O dangling bond (backed by one Si) with added F near the interface of SiO2 on Si(001) (model 2), depth in a-SiO2 = 3.8 Å, relative to interface 2 by TASK (remark: one site in one model; one charge is only metastable; a lower structure may be missing; the passivant doesn't stay bonded at the defect; the defect moves or rebonds away from this site; its depth differs with its charge; the same calculation in HSE06 missed its lab check) -> ε(-1/-2) − E_VBM, Si 1.49 eV